DFT results

Within HSE, the complex formed by a Cl substitutional on C and N in an interstitial position in 4H-carborundum (minimum-energy configuration at every charge state) (remark: not checked against measurements) is found to have a lowest eigenvalue of the elastic dipole tensor in charge state -1, with the Fermi level at the VBM (positive for lattice expansion) of 11.1 eV, an intermediate principal double-force moment of the defect (elastic dipole, positive = expansive), charge -1, Fermi level at the top of the valence band of 14.0 eV and a maximum principal elastic dipole, charge -1, EF − E_VBM = 0 (positive for expansion) of 49.5 eV.

Within r²SCAN, Zn on Ga's site next to interstitial H in β-Ga2O3 (C2/m) (in its lowest form at each charge) (remark: the supercell may bias an open shell's anisotropy; not checked against measurements) is found to have a lowest eigenvalue of the elastic dipole tensor in charge state +1, with the Fermi level at the VBM (positive for lattice expansion) of 5.1 eV, an intermediate principal double-force moment of the defect (elastic dipole, positive = expansive), charge +1, Fermi level at the top of the valence band of 5.3 eV and a maximum principal elastic dipole, charge +1, EF − E_VBM = 0 (positive for expansion) of 7.8 eV.

The complex formed by a Mg substitutional on Al and an O vacancy in theta-aluminium oxide (minimum-energy configuration at every charge state) was studied in DD-r2SCAN (remark: not checked against measurements), where its lowest eigenvalue of the elastic dipole tensor in charge state +1, with the Fermi level at the VBM (positive for lattice expansion) equals 3.5 eV, its intermediate principal double-force moment of the defect (elastic dipole, positive = expansive), charge +1, Fermi level at the top of the valence band equals 4.7 eV and its maximum principal elastic dipole, charge +1, EF − E_VBM = 0 (positive for expansion) equals 13.8 eV.

C on O's site next to Ta on Hf's site in monoclinic HfO2 (P21/c) (in its lowest form at each charge) was studied in r²SCAN (remark: the supercell may bias an open shell's anisotropy; not checked against measurements), where its lowest eigenvalue of the elastic dipole tensor in charge state -2, with the Fermi level at the VBM (positive for lattice expansion) equals 1.6 eV, its intermediate principal double-force moment of the defect (elastic dipole, positive = expansive), charge -2, Fermi level at the top of the valence band equals 4.6 eV and its maximum principal elastic dipole, charge -2, EF − E_VBM = 0 (positive for expansion) equals 13.3 eV.

The complex formed by a B substitutional on Ga and an In substitutional on Ga in gallium mononitride (minimum-energy configuration at every charge state) was studied in DD-r2SCAN (remark: not checked against measurements), where its lowest eigenvalue of the elastic dipole tensor in charge state 0 (positive for lattice expansion) equals -8.5 eV, its middle principal value of the elastic dipole tensor Pij at q = 0 (positive = expands the crystal) equals -7.9 eV and its elastic dipole tensor, max. principal value (q = 0, > 0 for expansion) equals -6.6 eV.

Within HSE, the complex formed by a Zn substitutional and H in an interstitial position in elemental silicon (minimum-energy configuration at every charge state) is found to have a lowest eigenvalue of the elastic dipole tensor in charge state 0 (positive for lattice expansion) of 0.7 eV, a middle principal value of the elastic dipole tensor Pij at q = 0 (positive = expands the crystal) of 9.2 eV and an elastic dipole tensor, max. principal value (q = 0, > 0 for expansion) of 9.5 eV.

A Zn substitutional on Al in rhombohedral perovskite lanthanum aluminum oxide (minimum-energy configuration at every charge state) was studied in r²SCAN (remark: rough, as the host's stress is far from linear; not checked against measurements), where its lowest eigenvalue of the elastic dipole tensor in charge state -1, with the Fermi level at the VBM (positive for lattice expansion) equals 10.6 eV, its intermediate principal double-force moment of the defect (elastic dipole, positive = expansive), charge -1, Fermi level at the top of the valence band equals 12.1 eV and its maximum principal elastic dipole, charge -1, EF − E_VBM = 0 (positive for expansion) equals 12.1 eV.